Calculated properties

* GeH4/chlorinated rutile-TiO2(110) (Cl_t 2.6 nm⁻², Cl_br 2.6 nm⁻²), coverage 0.87 per nm², reacted: split into GeH2 (on Cl and O) and H2 (unbound), 2 Ge-H bonds opened and 1 H-H bond formed: RPBE-D3//r²SCAN+rVV10 (remark: not checked against measurements; depends on the slab's thickness; other products may be lower) reactive adsorption energy from the gas (negative if exothermic) -0.62 eV
* EtSH adsorbed on hydroxylated α-Al2O3(1-102), with 4.1 terminal OH and 4.1 bridging OH per nm², coverage 0.82 per nm², reacted: split into C2H5S (on Al) and H (on O), 1 S-H bond opened: rev-vdW-DF2//r²SCAN+rVV10 (remark: not checked against measurements; other products may be lower) reactive adsorption energy from the gas (negative if exothermic) -1.06 eV
* hexafluoroacetylacetone (enol) adsorbed on aminated monoclinic HfO2(001), with 3.8 bridging NH2 and 3.8 bridging OH per nm², coverage 0.95 per nm², reacted: split into C5HO2F6 (on Hf) and H (on O), 1 O-H bond opened: ωB97M-V//r²SCAN+rVV10 (remark: not checked against measurements; the surface is metastable, as it has a lower form; other products may be lower) reactive adsorption energy from the gas (negative if exothermic) -1.55 eV
* ZrCp(NMe2)3 adsorbed on Ge(100)-(2×1), with one OH and one H on each dimer, and every OH on the same side of the row, coverage 0.78 per nm², reacted: ZrC11H25N3O (with H2O from the surface, on Ge): ωB97M-V//r²SCAN+rVV10 (remark: not checked against measurements; other products may be lower) reactive adsorption energy from the gas (negative if exothermic) -2.25 eV
* CF adsorbed on Si(100)-(2×1) with one OH and one H per dimer, all OH on the same side of the row, coverage 0.85 per nm², reacted: its C on 2 Si, inserted into a surface bond, and in the surface 1 Si-Si bond opened: r²SCAN+rVV10 (remark: not checked against measurements; the surface is metastable, as it has a lower form; other products may be lower) reactive adsorption energy from the gas (negative if exothermic) -3.62 eV
* XeF2* on bixbyite In2O3(111) fluorinated with 3.4 bridging F per nm², coverage 0.56 per nm², reacted: split into XeF (on O) and F (on In), 1 Xe-F bond opened: RPBE-D3//r²SCAN+rVV10 (remark: not checked against measurements; other products may be lower) reactive adsorption energy from the gas (negative if exothermic) -0.76 eV
* NH2 on InP(100)(2×2) terminated by P dimers carrying one H per dimer, coverage 0.72 per nm², reacted: NH3 (with H from the surface, unbound): HSE06-D3//r²SCAN+rVV10 (remark: not checked against measurements; other products may be lower) reactive adsorption energy from the gas (negative if exothermic) -2.00 eV
* BCl3 on clean monoclinic ZrO2(001), coverage 0.93 per nm², reacted: split into BCl2 (on O and Zr) and Cl (on Zr), 1 B-Cl bond opened: HSE06-D3//r²SCAN+rVV10 (remark: not checked against measurements; the surface is metastable, as it has a lower form; other products may be lower) reactive adsorption energy from the gas (negative if exothermic) -4.83 eV